DFT results

When the reaction [C4H12NSi]* + Ru(PhEt)(Et-chd) → [C4H12NSi]Ru(PhEt)* + Et-chd (Ru(PhEt)(Et-chd) = (1-ethyl-1,4-cyclohexadiene)(ethylbenzene)ruthenium) at a full inhibitor layer of bis(dimethylamino)dimethylsilane (bound by SiMe2(NMe2)2 + H* → SiC4H12N* + C2H7N; 2.1 per nm²), less one molecule per cell, on amorphous SiO₂ with 4.1×10¹⁴ OH/cm² (1.45 nm² slab cell, gas phase at 10 Pa) is calculated with transition-state theory on r2SCAN+rVV10 (remark: not checked against measurements; a spectator ligand has slipped on or left its metal; from a constrained structure, not a true saddle; one patch of a glass that a learned potential made; the reference layer relaxed to a lower form; the slab has a lower form; the true top may be higher; with estimated vibrations), the log10(net TOF / s⁻¹) at 150 °C, without competing reactions is -34.6, the log10(net TOF / s⁻¹) at 250 °C, without competing reactions is -28.4 and the log10(net TOF / s⁻¹) at 350 °C, without competing reactions is -24.2.